Relaxed structures from a DFT study of the reaction N2H4 → NH2* + NH2* (dissociative adsorption) on bare Pt(111)

They can include metastable forms and reference structures, such as a clean host or a free molecule. Learned potentials proposed many of the starting structures, and made any amorphous part.

A slab (H4N2Pt64), relaxed in r2SCAN+rVV10 with the first 32 atoms held:
70
Lattice="11.1024 0 0 -5.5512 9.615 0 0 0 22.5" pbc="T T F"
Pt 0 1.603 6
Pt 2.776 1.603 6
Pt 5.551 1.603 6
Pt 8.327 1.603 6
Pt -1.388 4.006 6
Pt 1.388 4.006 6
Pt 4.163 4.006 6
Pt 6.939 4.006 6
Pt -2.776 6.41 6
Pt 0 6.41 6
Pt 2.776 6.41 6
Pt 5.551 6.41 6
Pt -4.163 8.814 6
Pt -1.388 8.814 6
Pt 1.388 8.814 6
Pt 4.163 8.814 6
Pt 1.388 0.801 8.266
Pt 4.163 0.801 8.266
Pt 6.939 0.801 8.266
Pt 9.715 0.801 8.266
Pt 0 3.205 8.266
Pt 2.776 3.205 8.266
Pt 5.551 3.205 8.266
Pt 8.327 3.205 8.266
Pt -1.388 5.609 8.266
Pt 1.388 5.609 8.266
Pt 4.163 5.609 8.266
Pt 6.939 5.609 8.266
Pt -2.776 8.012 8.266
Pt 0 8.012 8.266
Pt 2.776 8.012 8.266
Pt 5.551 8.012 8.266
Pt 5.553 0 10.502
Pt 8.324 0.001 10.503
Pt 11.101 -0.001 10.509
Pt 1.387 2.404 10.509
Pt 4.163 2.403 10.513
Pt 6.938 2.415 10.543
Pt 9.714 2.402 10.512
Pt -0.001 4.81 10.501
Pt 2.777 4.81 10.502
Pt 5.56 4.802 10.543
Pt 8.311 4.798 10.548
Pt -4.163 7.212 10.512
Pt -1.386 7.208 10.501
Pt 1.388 7.212 10.51
Pt 4.163 7.209 10.503
Pt -2.775 9.614 10.509
Pt 0.003 1.598 12.795
Pt 2.771 1.6 12.794
Pt 5.537 1.578 12.79
Pt 8.341 1.578 12.792
Pt -1.357 4.002 12.787
Pt 1.39 4.007 12.793
Pt 4.136 4.006 12.789
Pt -2.763 6.437 12.786
Pt 0 6.41 12.793
Pt 2.772 6.412 12.791
Pt 5.54 6.434 12.791
Pt -4.165 8.818 12.796
Pt -1.387 8.814 12.793
Pt 1.386 8.809 12.793
Pt 4.161 8.811 12.792
Pt 6.938 4.003 12.893
N 6.895 3.978 14.974
H 6.861 3 15.255
H 6.016 4.406 15.258
H -2.287 4.188 15.379
H -3.122 5.574 15.384
N 7.946 4.608 15.718

A slab (H4N2Pt64), relaxed in r2SCAN+rVV10 with the first 32 atoms held:
70
Lattice="11.1024 0 0 -5.5512 9.615 0 0 0 22.5" pbc="T T F"
Pt 0 1.603 6
Pt 2.776 1.603 6
Pt 5.551 1.603 6
Pt 8.327 1.603 6
Pt -1.388 4.006 6
Pt 1.388 4.006 6
Pt 4.163 4.006 6
Pt 6.939 4.006 6
Pt -2.776 6.41 6
Pt 0 6.41 6
Pt 2.776 6.41 6
Pt 5.551 6.41 6
Pt -4.163 8.814 6
Pt -1.388 8.814 6
Pt 1.388 8.814 6
Pt 4.163 8.814 6
Pt 1.388 0.801 8.266
Pt 4.163 0.801 8.266
Pt 6.939 0.801 8.266
Pt 9.715 0.801 8.266
Pt 0 3.205 8.266
Pt 2.776 3.205 8.266
Pt 5.551 3.205 8.266
Pt 8.327 3.205 8.266
Pt -1.388 5.609 8.266
Pt 1.388 5.609 8.266
Pt 4.163 5.609 8.266
Pt 6.939 5.609 8.266
Pt -2.776 8.012 8.266
Pt 0 8.012 8.266
Pt 2.776 8.012 8.266
Pt 5.551 8.012 8.266
Pt -0.001 0.017 10.51
Pt 2.777 0.011 10.505
Pt 8.321 0.011 10.506
Pt -1.386 2.42 10.516
Pt 1.385 2.422 10.516
Pt 4.163 2.416 10.521
Pt 6.94 2.419 10.523
Pt 0 4.819 10.505
Pt 5.549 4.824 10.513
Pt -4.156 7.23 10.504
Pt -1.389 7.21 10.506
Pt 1.384 7.21 10.506
Pt 4.15 7.231 10.502
Pt -0.003 9.611 10.484
Pt 2.805 4.805 10.572
Pt 8.299 4.805 10.562
Pt 5.555 1.568 12.745
Pt -0.003 1.638 12.808
Pt 2.762 1.625 12.789
Pt 8.338 1.618 12.794
Pt -1.363 4.043 12.814
Pt 1.348 4.047 12.817
Pt 4.105 4.09 12.838
Pt 6.972 4.061 12.831
Pt -0.009 6.445 12.808
Pt -2.766 6.48 12.81
Pt 2.749 6.492 12.813
Pt 5.546 6.515 12.758
Pt -1.393 8.84 12.793
Pt 1.381 8.839 12.794
Pt -4.165 8.866 12.802
Pt 4.16 8.865 12.802
N 4.829 3.848 14.847
N 6.266 4.101 14.857
H 4.685 2.853 15.032
H 6.416 5.066 15.15
H 6.743 3.455 15.483
H 4.356 4.42 15.544

A slab (H4N2Pt64), relaxed in r2SCAN+rVV10 with the first 32 atoms held:
70
Lattice="11.1024 0 0 -5.5512 9.615 0 0 0 22.5" pbc="T T F"
Pt 0 1.603 6
Pt 2.776 1.603 6
Pt 5.551 1.603 6
Pt 8.327 1.603 6
Pt -1.388 4.006 6
Pt 1.388 4.006 6
Pt 4.163 4.006 6
Pt 6.939 4.006 6
Pt -2.776 6.41 6
Pt 0 6.41 6
Pt 2.776 6.41 6
Pt 5.551 6.41 6
Pt -4.163 8.814 6
Pt -1.388 8.814 6
Pt 1.388 8.814 6
Pt 4.163 8.814 6
Pt 1.388 0.801 8.266
Pt 4.163 0.801 8.266
Pt 6.939 0.801 8.266
Pt 9.715 0.801 8.266
Pt 0 3.205 8.266
Pt 2.776 3.205 8.266
Pt 5.551 3.205 8.266
Pt 8.327 3.205 8.266
Pt -1.388 5.609 8.266
Pt 1.388 5.609 8.266
Pt 4.163 5.609 8.266
Pt 6.939 5.609 8.266
Pt -2.776 8.012 8.266
Pt 0 8.012 8.266
Pt 2.776 8.012 8.266
Pt 5.551 8.012 8.266
Pt 0 0.001 10.509
Pt 2.778 0.001 10.509
Pt 5.555 0.003 10.503
Pt 8.326 0.002 10.502
Pt -1.387 2.406 10.512
Pt 1.389 2.407 10.509
Pt 4.164 2.406 10.512
Pt 6.94 2.416 10.541
Pt -0.001 4.812 10.503
Pt 2.778 4.811 10.502
Pt 5.563 4.803 10.544
Pt 8.313 4.799 10.548
Pt -4.163 7.213 10.511
Pt -1.384 7.211 10.5
Pt 1.39 7.213 10.51
Pt 4.164 7.21 10.503
Pt 0.006 1.603 12.794
Pt 2.775 1.604 12.793
Pt 5.542 1.585 12.79
Pt 8.345 1.583 12.79
Pt -1.355 4.008 12.793
Pt 1.392 4.01 12.793
Pt 4.139 4.011 12.789
Pt -2.759 6.44 12.782
Pt 0.005 6.414 12.794
Pt 2.777 6.415 12.792
Pt 5.542 6.437 12.793
Pt -4.161 8.822 12.795
Pt -1.382 8.82 12.793
Pt 1.391 8.814 12.792
Pt 4.165 8.816 12.792
Pt 6.941 4.009 12.893
N 6.907 3.977 14.974
H 7.175 3.036 15.257
H 5.938 4.113 15.255
H -2.435 4.769 15.382
H 7.445 5.831 15.389
N 7.712 4.901 15.719

A slab (H4N2Pt64), relaxed in r2SCAN+rVV10 with the first 32 atoms held:
70
Lattice="11.1024 0 0 -5.5512 9.615 0 0 0 22.5" pbc="T T F"
Pt 0 1.602 6
Pt 2.776 1.602 6
Pt 5.551 1.602 6
Pt 8.327 1.602 6
Pt -1.388 4.006 6
Pt 1.388 4.006 6
Pt 4.163 4.006 6
Pt 6.939 4.006 6
Pt -2.776 6.41 6
Pt 0 6.41 6
Pt 2.776 6.41 6
Pt 5.551 6.41 6
Pt -4.163 8.814 6
Pt -1.388 8.814 6
Pt 1.388 8.814 6
Pt 4.163 8.814 6
Pt 1.388 0.801 8.266
Pt 4.163 0.801 8.266
Pt 6.939 0.801 8.266
Pt 9.715 0.801 8.266
Pt 0 3.205 8.266
Pt 2.776 3.205 8.266
Pt 5.551 3.205 8.266
Pt 8.327 3.205 8.266
Pt -1.388 5.609 8.266
Pt 1.388 5.609 8.266
Pt 4.163 5.609 8.266
Pt 6.939 5.609 8.266
Pt -2.776 8.012 8.266
Pt 0 8.012 8.266
Pt 2.776 8.012 8.266
Pt 5.551 8.012 8.266
Pt 0.001 -0.001 10.508
Pt 5.556 0 10.501
Pt 8.326 0.001 10.502
Pt -1.386 2.403 10.511
Pt 1.389 2.405 10.509
Pt 4.165 2.404 10.512
Pt 6.941 2.417 10.544
Pt 0.002 4.812 10.499
Pt 2.78 4.81 10.502
Pt 5.562 4.802 10.54
Pt 8.313 4.8 10.547
Pt -4.162 7.211 10.512
Pt -1.385 7.208 10.503
Pt 1.39 7.212 10.51
Pt 4.164 7.21 10.502
Pt -2.772 9.614 10.509
Pt 0.008 1.601 12.794
Pt 2.776 1.602 12.793
Pt 5.542 1.58 12.788
Pt 8.345 1.581 12.792
Pt -1.354 4.006 12.779
Pt 1.395 4.009 12.791
Pt 4.143 4.008 12.79
Pt -2.758 6.438 12.792
Pt 0.006 6.412 12.793
Pt 2.777 6.413 12.792
Pt 5.543 6.436 12.789
Pt -4.159 8.82 12.793
Pt -1.382 8.816 12.792
Pt 1.392 8.813 12.791
Pt 4.166 8.814 12.791
Pt 6.941 4.008 12.892
N 6.896 4.003 14.973
H 6.451 3.131 15.254
H 6.278 4.762 15.254
H 8.72 3.378 15.393
H -2.547 4.989 15.381
N 8.113 4.132 15.719

A slab (H4N2Pt64), relaxed in r2SCAN+rVV10 with the first 32 atoms held:
70
Lattice="11.1024 0 0 -5.5512 9.615 0 0 0 22.5" pbc="T T F"
Pt 0 1.603 6
Pt 2.776 1.603 6
Pt 5.551 1.603 6
Pt 8.327 1.603 6
Pt -1.388 4.006 6
Pt 1.388 4.006 6
Pt 4.163 4.006 6
Pt 6.939 4.006 6
Pt -2.776 6.41 6
Pt 0 6.41 6
Pt 2.776 6.41 6
Pt 5.551 6.41 6
Pt -4.163 8.814 6
Pt -1.388 8.814 6
Pt 1.388 8.814 6
Pt 4.163 8.814 6
Pt 1.388 0.801 8.266
Pt 4.163 0.801 8.266
Pt 6.939 0.801 8.266
Pt 9.715 0.801 8.266
Pt 0 3.205 8.266
Pt 2.776 3.205 8.266
Pt 5.551 3.205 8.266
Pt 8.327 3.205 8.266
Pt -1.388 5.609 8.266
Pt 1.388 5.609 8.266
Pt 4.163 5.609 8.266
Pt 6.939 5.609 8.266
Pt -2.776 8.012 8.266
Pt 0 8.012 8.266
Pt 2.776 8.012 8.266
Pt 5.551 8.012 8.266
Pt -0.005 0.038 10.504
Pt 2.781 0.039 10.504
Pt 5.557 0.015 10.475
Pt 8.321 0.014 10.476
Pt -1.391 2.443 10.514
Pt 1.388 2.448 10.509
Pt 4.167 2.443 10.514
Pt 6.939 2.455 10.53
Pt -1.383 7.234 10.493
Pt 1.387 7.203 10.491
Pt 4.159 7.234 10.493
Pt -4.163 7.259 10.486
Pt -0.052 4.817 10.57
Pt 2.827 4.818 10.57
Pt 5.599 4.824 10.604
Pt 8.279 4.824 10.604
Pt 5.555 1.597 12.719
Pt 8.323 1.597 12.719
Pt 0.006 1.692 12.79
Pt 2.77 1.692 12.79
Pt 1.388 4.117 12.797
Pt 0.017 6.546 12.814
Pt 2.759 6.547 12.813
Pt -2.762 6.629 12.756
Pt 5.539 6.63 12.755
Pt -1.385 8.921 12.799
Pt 1.387 8.881 12.791
Pt 4.161 8.921 12.799
Pt -4.163 8.954 12.809
Pt -1.329 4.148 12.863
Pt 4.103 4.149 12.863
Pt 6.939 4.205 13.15
N 5.339 4.047 14.474
N 8.539 4.046 14.475
H 5.311 3.18 15.001
H 8.566 3.178 15.001
H -2.488 4.845 15.095
H 5.263 4.847 15.094

A slab (H4N2Pt64), relaxed in r2SCAN+rVV10 with the first 32 atoms held:
70
Lattice="11.1024 0 0 -5.5512 9.615 0 0 0 22.5" pbc="T T F"
Pt 0 1.603 6
Pt 2.776 1.603 6
Pt 5.551 1.603 6
Pt 8.327 1.603 6
Pt -1.388 4.006 6
Pt 1.388 4.006 6
Pt 4.163 4.006 6
Pt 6.939 4.006 6
Pt -2.776 6.41 6
Pt 0 6.41 6
Pt 2.776 6.41 6
Pt 5.551 6.41 6
Pt -4.163 8.814 6
Pt -1.388 8.814 6
Pt 1.388 8.814 6
Pt 4.163 8.814 6
Pt 1.388 0.801 8.266
Pt 4.163 0.801 8.266
Pt 6.939 0.801 8.266
Pt 9.715 0.801 8.266
Pt 0 3.205 8.266
Pt 2.776 3.205 8.266
Pt 5.551 3.205 8.266
Pt 8.327 3.205 8.266
Pt -1.388 5.609 8.266
Pt 1.388 5.609 8.266
Pt 4.163 5.609 8.266
Pt 6.939 5.609 8.266
Pt -2.776 8.012 8.266
Pt 0 8.012 8.266
Pt 2.776 8.012 8.266
Pt 5.551 8.012 8.266
Pt -1.346 2.379 10.486
Pt 1.425 2.387 10.504
Pt 4.201 2.385 10.514
Pt 0.023 4.8 10.493
Pt 2.793 4.805 10.475
Pt 5.597 4.781 10.529
Pt -4.128 7.188 10.514
Pt 1.381 7.216 10.491
Pt 4.175 7.199 10.475
Pt -5.519 9.591 10.504
Pt -2.735 9.592 10.509
Pt 2.794 9.599 10.493
Pt 5.588 0.039 10.57
Pt 6.979 2.436 10.605
Pt 8.318 4.757 10.605
Pt -1.403 7.161 10.569
Pt 4.165 4.01 12.718
Pt 5.549 6.408 12.718
Pt 0.125 1.53 12.81
Pt 8.514 1.478 12.757
Pt 2.853 1.551 12.791
Pt -1.186 3.905 12.756
Pt 1.486 3.953 12.799
Pt 0.131 6.355 12.814
Pt 2.838 6.375 12.791
Pt 1.5 8.729 12.815
Pt -4.08 8.772 12.791
Pt -1.288 8.756 12.798
Pt 4.259 8.755 12.799
Pt 5.647 1.477 12.864
Pt -2.617 6.39 12.862
Pt 7.116 3.905 13.145
N 6.177 2.602 14.473
N 7.776 5.369 14.472
H 5.413 3.015 14.998
H 7.038 5.825 14.998
H 6.832 2.138 15.094
H -2.596 5.034 15.093

A slab (H4N2Pt64), relaxed in r2SCAN+rVV10 with the first 32 atoms held:
70
Lattice="11.1024 0 0 -5.5512 9.615 0 0 0 22.5" pbc="T T F"
Pt 0 1.603 6
Pt 2.776 1.603 6
Pt 5.551 1.603 6
Pt 8.327 1.603 6
Pt -1.388 4.006 6
Pt 1.388 4.006 6
Pt 4.163 4.006 6
Pt 6.939 4.006 6
Pt -2.776 6.41 6
Pt 0 6.41 6
Pt 2.776 6.41 6
Pt 5.551 6.41 6
Pt -4.163 8.814 6
Pt -1.388 8.814 6
Pt 1.388 8.814 6
Pt 4.163 8.814 6
Pt 1.388 0.801 8.266
Pt 4.163 0.801 8.266
Pt 6.939 0.801 8.266
Pt 9.715 0.801 8.266
Pt 0 3.205 8.266
Pt 2.776 3.205 8.266
Pt 5.551 3.205 8.266
Pt 8.327 3.205 8.266
Pt -1.388 5.609 8.266
Pt 1.388 5.609 8.266
Pt 4.163 5.609 8.266
Pt 6.939 5.609 8.266
Pt -2.776 8.012 8.266
Pt 0 8.012 8.266
Pt 2.776 8.012 8.266
Pt 5.551 8.012 8.266
Pt 0.006 0.028 10.497
Pt 8.311 0.033 10.493
Pt -1.396 2.432 10.509
Pt 1.385 2.423 10.504
Pt 4.159 2.4 10.47
Pt 6.929 2.441 10.534
Pt -0.015 4.83 10.507
Pt 2.765 4.83 10.509
Pt 5.557 4.827 10.548
Pt -1.386 7.216 10.502
Pt 4.156 7.23 10.515
Pt -2.775 9.61 10.497
Pt 0.004 9.608 10.495
Pt 8.302 4.824 10.554
Pt 1.434 7.203 10.595
Pt 6.895 7.213 10.579
Pt 4.12 3.953 12.694
Pt 4.152 8.966 12.743
Pt 2.758 1.632 12.785
Pt 5.532 1.619 12.77
Pt -0.012 1.681 12.8
Pt 8.312 1.67 12.795
Pt 1.361 4.047 12.789
Pt -1.389 4.071 12.803
Pt -2.754 6.487 12.802
Pt -0.01 6.463 12.811
Pt -4.143 8.92 12.805
Pt -1.389 8.857 12.8
Pt 1.367 8.894 12.808
Pt 6.917 4.068 12.931
Pt 2.762 6.49 12.922
Pt 5.575 6.569 12.862
N 4.213 6.37 14.387
N 6.67 4.114 14.915
H 4.331 5.502 14.905
H 4.186 7.163 15.021
H 6.837 3.175 15.273
H 7.408 4.7 15.306

A slab (H4N2Pt64), relaxed in r2SCAN+rVV10 with the first 32 atoms held:
70
Lattice="11.1024 0 0 -5.5512 9.615 0 0 0 22.5" pbc="T T F"
Pt 0 1.602 6
Pt 2.776 1.602 6
Pt 5.551 1.602 6
Pt 8.327 1.602 6
Pt -1.388 4.006 6
Pt 1.388 4.006 6
Pt 4.163 4.006 6
Pt 6.939 4.006 6
Pt -2.776 6.41 6
Pt 0 6.41 6
Pt 2.776 6.41 6
Pt 5.551 6.41 6
Pt -4.163 8.814 6
Pt -1.388 8.814 6
Pt 1.388 8.814 6
Pt 4.163 8.814 6
Pt 1.388 0.801 8.266
Pt 4.163 0.801 8.266
Pt 6.939 0.801 8.266
Pt 9.715 0.801 8.266
Pt 0 3.205 8.266
Pt 2.776 3.205 8.266
Pt 5.551 3.205 8.266
Pt 8.327 3.205 8.266
Pt -1.388 5.609 8.266
Pt 1.388 5.609 8.266
Pt 4.163 5.609 8.266
Pt 6.939 5.609 8.266
Pt -2.776 8.012 8.266
Pt 0 8.012 8.266
Pt 2.776 8.012 8.266
Pt 5.551 8.012 8.266
Pt -0.016 0.045 10.486
Pt 5.556 0.015 10.497
Pt 2.791 0.055 10.492
Pt -1.392 2.449 10.505
Pt 4.167 2.449 10.504
Pt 6.93 2.439 10.484
Pt 1.388 2.455 10.507
Pt 2.776 4.842 10.51
Pt -2.774 4.853 10.533
Pt 1.381 7.216 10.499
Pt -4.166 7.256 10.514
Pt 2.775 9.604 10.464
Pt -0.045 4.833 10.588
Pt 5.603 4.822 10.599
Pt -1.436 7.234 10.597
Pt 4.213 7.196 10.57
Pt 8.31 1.58 12.684
Pt -4.162 9.055 12.73
Pt -0.007 1.734 12.783
Pt 2.785 1.749 12.806
Pt 5.544 1.688 12.783
Pt 6.96 4.04 12.846
Pt 1.41 4.126 12.817
Pt 4.159 4.11 12.804
Pt 2.77 6.51 12.814
Pt 0.036 6.56 12.83
Pt 1.384 8.887 12.802
Pt 4.151 8.937 12.793
Pt -1.36 8.991 12.82
Pt -1.334 4.171 12.878
Pt 5.515 6.604 12.895
Pt -2.763 6.681 12.891
N 8.383 3.929 14.379
N 6.9 6.605 14.415
H 8.435 3.05 14.885
H -2.665 4.707 15.028
H 6.813 5.781 15
H -4.242 7.446 14.982
